Calculated properties

At the DFT (r2SCAN) level, GaRh2Se4 (space group Fd-3m) (remark: metallic, and in good metals electrons carry most of the heat) shows a ratio of bulk modulus to shear modulus of 2.90, a longitudinal speed of sound of 4.18 km s⁻¹, a vt of 2.03 km s⁻¹, a mean sound velocity vm of 2.28 km s⁻¹, a ΘD of 245 K and a minimal lattice thermal conductivity (k_min) of 0.60 W/m-K. At the DFT (r2SCAN) level, Mg₂RhAl₃ (space group R3̄m) shows an atomic volume of 17 A^3/atom. According to DFT (r2SCAN), LaOF (space group F-43m) has a ΔE(VB1–VB2) of 0.00 eV. At the DFT (r2SCAN) level, AgTa(PO₄)₂ (space group C2/m) (remark: elastically unstable) shows a density of 4.37 g cm⁻³. According to DFT (r2SCAN), Zr4Ag5 (space group I4/mmm) has a lightness (L*) of 81, a redness (a*) of -3, a b* coordinate in CIELAB colour space of 1 and a CIELAB chroma C* of 3. According to r2SCAN+rVV10, SrGeF₄ (space group P4/nmm) has a ΔE(VB1–VB2) of 0.00 eV. According to r2SCAN+rVV10, Li₂CeYTe₄ (space group P2/m) has a Ce 5d orbital occupancy per atom of 1.9, a Ce 4f orbital occupancy per atom of 1.2, a Ce 4f-band center vs. VBM (occupied states) of -0.17 eV, an Y 4d orbital occupancy per atom of 1.8, a Te 5s orbital occupancy per atom of 1.7 and a Te 5s-band center vs. VBM (occupied states) of -10.82 eV. At the r2SCAN+U level, CuFeAlO₄ (space group P4₁22) shows a μ_0M_s of 0.67 T. At the DFT (r2SCAN) level, La3Pd3Cu (space group C2/m) shows a theoretical Eg of 0.0 eV. According to r2SCAN+rVV10, AcMg3Sb3 (space group R-3) has a distance to the convex hull of 0.0 meV atom⁻¹, a cohesive energy (E_coh) of 3.31 eV atom⁻¹, a density of 4.90 g cm⁻³ and a formation energy per atom including spin-orbit coupling of -0.784 eV atom⁻¹. According to r2SCAN+rVV10, Ba₄BiP (space group P4/mmm) has a plasma energy of 2.24 eV, an rms electron group velocity at EF of 4.17 ×10⁵ m/s, a product of resistivity and mean free path of 42.3 ×10⁻¹⁶ Ω m², a lowest Drude plasma frequency of 2.18 eV, a largest principal plasma frequency of 2.34 eV and a ρλ along the most favorable axis of 40.8 ×10⁻¹⁶ Ω m². At the DFT (r2SCAN) level, Ca₂Pt₄Si₃Sb (space group P4̄m2) shows an absorptive part of the interband relative permittivity at 3 eV of 5.5 and an absorptive part of the interband relative permittivity at 5 eV of 7.0. At the DFT (r2SCAN) level, Cu₂InAlSe₂S₂ (space group P1) shows a C44 of 41.1 GPa, a C55 of 41.1 GPa, a C66 of 38.9 GPa, a C14 of 0.0 GPa, a C15 of 0.3 GPa and a C16 of 0.5 GPa. According to r2SCAN+U+rVV10 shifted to the HSE06 gap, Cs3KMn2Cl8 (space group P-3m1) has a direct absorption onset at α = 1 μm⁻¹ of 5.59 eV, a theoretical onset–gap separation (E_onset − E_gap) of 0.18 eV, a direct absorption onset at α = 10 μm⁻¹ of 6.79 eV, a direct contribution to the absorption coefficient at 589 nm of 0.00 per μm and an ideal solar conversion efficiency of a 0.5 micron thick PV cell without phonon-assisted absorption of 0.0 %. At the r2SCAN shifted to the HSE06 gap level, CaB₆O₁₀ (space group P2₁/c) shows a direct absorption onset at α = 1 μm⁻¹ of 8.35 eV, a theoretical onset–gap separation (E_onset − E_gap) of 0.66 eV, a direct absorption onset at α = 10 μm⁻¹ of 8.81 eV, a direct contribution to the absorption coefficient at 589 nm of 0.00 per μm and an ideal solar conversion efficiency of a 0.5 micron thick PV cell without phonon-assisted absorption of 0.0 %. At the r2SCAN+rVV10 level, C₇H₁₀N₂O (space group Pca2₁) shows a mean atoms-in-molecules (AIM) charge on C of 0.34 e, a mean atoms-in-molecules (AIM) charge on H of 0.15 e, a mean atoms-in-molecules (AIM) charge on O of -1.20 e and a mean atoms-in-molecules (AIM) charge on N of -1.32 e.